* tetragonal PuIr4B4 (P42/n): r2SCAN meta-GGA ⟨V_Bader⟩(Pu) 19.3 Å^3, ⟨V_Bader⟩(Ir) 17.1 Å^3, ⟨V_Bader⟩(B) 7.0 Å^3
* tetragonal CaPt3Ga4 (P4/mmm): r2SCAN meta-GGA ⟨V_Bader⟩(Ca) 13.8 Å^3, ⟨V_Bader⟩(Pt) 25.7 Å^3, ⟨V_Bader⟩(Ga) 14.2 Å^3
* Zr2Pd2Au (Cmcm): r2SCAN meta-GGA ⟨V_Bader⟩(Zr) 13.7 Å^3, ⟨V_Bader⟩(Pd) 19.6 Å^3, ⟨V_Bader⟩(Au) 24.9 Å^3
* tetragonal LaIr2Ga2 (P4/nmm): r2SCAN meta-GGA ⟨V_Bader⟩(La) 20.5 Å^3, ⟨V_Bader⟩(Ir) 23.6 Å^3, ⟨V_Bader⟩(Ga) 13.5 Å^3
* ZnCrN2 (I-42d): r2SCAN meta-GGA ⟨V_Bader⟩(Zn) 10.5 Å^3, ⟨V_Bader⟩(Cr) 8.5 Å^3, ⟨V_Bader⟩(N) 12.9 Å^3
* cubic PbTe (Pm-3m): r2SCAN+rVV10 ⟨V_Bader⟩(Pb) 26.5 Å^3, ⟨V_Bader⟩(Te) 35.6 Å^3
* tetragonal ordered CdSe0.5S0.5 (P-4m2): r2SCAN+rVV10 ⟨V_Bader⟩(Cd) 21.3 Å^3, ⟨V_Bader⟩(Se) 34.0 Å^3, ⟨V_Bader⟩(S) 30.0 Å^3
* orthorhombic Na2NiO3 (Fddd): r2SCAN+U ⟨V_Bader⟩(Na) 7.2 Å^3, ⟨V_Bader⟩(Ni) 7.3 Å^3, ⟨V_Bader⟩(O) 12.5 Å^3
* triclinic TlMn3S5 (P-1): r2SCAN meta-GGA ⟨V_Bader⟩(Tl) 30.8 Å^3, ⟨V_Bader⟩(Mn) 10.0 Å^3, ⟨V_Bader⟩(S) 23.8 Å^3
* orthorhombic Ce2ZrS5 (Pnma): r2SCAN meta-GGA ⟨V_Bader⟩(Ce) 19.3 Å^3, ⟨V_Bader⟩(Zr) 12.6 Å^3, ⟨V_Bader⟩(S) 24.6 Å^3
* monoclinic K2NaBiCl6 (P21/c): r2SCAN+rVV10 ⟨V_Bader⟩(K) 21.3 Å^3, ⟨V_Bader⟩(Na) 9.0 Å^3, ⟨V_Bader⟩(Bi) 20.0 Å^3, ⟨V_Bader⟩(Cl) 34.9 Å^3
* VMo3Ga2C2 (P3m1): r2SCAN meta-GGA ⟨V_Bader⟩(V) 9.5 Å^3, ⟨V_Bader⟩(Mo) 13.7 Å^3, ⟨V_Bader⟩(Ga) 16.6 Å^3, ⟨V_Bader⟩(C) 9.5 Å^3
* monoclinic Ta3Nb2Mo (P21/m): r2SCAN meta-GGA ⟨V_Bader⟩(Ta) 17.6 Å^3, ⟨V_Bader⟩(Nb) 17.1 Å^3, ⟨V_Bader⟩(Mo) 18.5 Å^3
* C10H20I8S4 (P-1): r2SCAN+rVV10 ⟨V_Bader⟩(C) 8.8 Å^3, ⟨V_Bader⟩(H) 6.3 Å^3, ⟨V_Bader⟩(S) 22.0 Å^3, ⟨V_Bader⟩(I) 46.4 Å^3
* tetragonal Ta4Ni4Ir5 (I4/m): r2SCAN meta-GGA ⟨V_Bader⟩(Ta) 12.2 Å^3, ⟨V_Bader⟩(Ni) 12.0 Å^3, ⟨V_Bader⟩(Ir) 17.7 Å^3
* V2O4F (Cc): r2SCAN+U ⟨V_Bader⟩(V) 7.5 Å^3, ⟨V_Bader⟩(O) 16.5 Å^3, ⟨V_Bader⟩(F) 15.1 Å^3
* rhombohedral NaRuO3 (R-3): r2SCAN meta-GGA ⟨V_Bader⟩(Na) 8.2 Å^3, ⟨V_Bader⟩(Ru) 10.1 Å^3, ⟨V_Bader⟩(O) 14.3 Å^3
* rhombohedral MnSc2SnO6 (R3): r2SCAN+U ⟨V_Bader⟩(Mn) 10.4 Å^3, ⟨V_Bader⟩(Sc) 8.5 Å^3, ⟨V_Bader⟩(Sn) 10.3 Å^3, ⟨V_Bader⟩(O) 13.5 Å^3
* tetragonal Ni15In4Si (P4/mmm): r2SCAN meta-GGA ⟨V_Bader⟩(Ni) 11.8 Å^3, ⟨V_Bader⟩(In) 14.0 Å^3, ⟨V_Bader⟩(Si) 10.9 Å^3
* cubic Ba2CaBiO6 (Fm-3m): r2SCAN meta-GGA ⟨V_Bader⟩(Ba) 24.5 Å^3, ⟨V_Bader⟩(Ca) 10.7 Å^3, ⟨V_Bader⟩(Bi) 11.7 Å^3, ⟨V_Bader⟩(O) 15.1 Å^3
* Ce2ONCl (P3m1): r2SCAN meta-GGA ⟨V_Bader⟩(Ce) 19.9 Å^3, ⟨V_Bader⟩(O) 14.3 Å^3, ⟨V_Bader⟩(N) 17.2 Å^3, ⟨V_Bader⟩(Cl) 29.0 Å^3
* monoclinic CuSeF (P2/m): r2SCAN meta-GGA ⟨V_Bader⟩(Cu) 10.8 Å^3, ⟨V_Bader⟩(Se) 22.8 Å^3, ⟨V_Bader⟩(F) 12.8 Å^3
* orthorhombic W2BeB (Amm2): r2SCAN meta-GGA ⟨V_Bader⟩(W) 15.1 Å^3, ⟨V_Bader⟩(Be) 2.0 Å^3, ⟨V_Bader⟩(B) 10.9 Å^3
* rhombohedral NbHTeS (R3m): r2SCAN+rVV10 ⟨V_Bader⟩(Nb) 12.1 Å^3, ⟨V_Bader⟩(H) 4.6 Å^3, ⟨V_Bader⟩(Te) 29.2 Å^3, ⟨V_Bader⟩(S) 23.9 Å^3